Simulation summary

Compound, Space group, System, Method, Result
WS₂, -, sheet, revPBE, electron affinity 3.86 eV
half-Heusler ZrCoAs, -, -, WC, electron effective mass 2.34 electron masses
Bi2Te, P4/nmm, at 1 GPa, LDA, density of states within about 0.2 eV of the Fermi level 0.584 states/eV per atom
PdNi₃SiGe₃, "Pm, #6", -, SevenNet-0 (machine-learned potential), formation energy -0.38 eV per atom
TaGe, "I-4m2, #119", -, LDA, density of states within about 0.2 eV of the Fermi level 0.575 states/eV per atom; mean Fermi velocity 5.802 10⁵ m/s
CsSnI₂Br perovskite, "P4/mmm, #123", -, SCAN, volume 45.1 Å³ per atom
Ge₄SnC₃, "P3m1, #156", biaxially strained by +1.5% in the (0001) plane, GFN1-xTB (tight binding), "density of states within about 0.2 eV of the Fermi level 0.135 states/eV per atom; energy relative to the unstrained cell 4.537 meV/atom; mean in-plane stress, positive in tension 2.987 GPa"
Pt₃Cd₃SnSb, "Pm, #6", biaxially strained by +1% in the (100) plane, GGA-PBE, lattice constant a 6.603 Å; lattice constant b 3.827 Å; lattice constant c 6.829 Å; density 11.21 g/cm³; mean distance to the nearest neighbour 2.730 Å; shortest distance from Sn to its first shell of neighbours 2.631 Å